## RbAs₃O₄Cl₂ (space group P1)
r2SCANh results
volume: 23.3 Å³ per atom

## erbium(III) chloride (space group P6₃/mcm)
vdW-DF3-opt2 results
density: 3.91 g/cm³
energy above competing phases: 80 meV/atom
observed: ErCl3 (monoclinic, C2/m): density = 3.77 g/cm³ (298 K, X-ray density)

## NaVTeO₆ (space group Imma)
r²SCAN results
net moment: 0.00 μB per atom

## Ni₃In₂ (space group P6₃/mmc)
derived from the RPA on formation and cohesion (on PBEsol's orbitals) results
formation energy of a compound per In atom by the RPA: -0.41 eV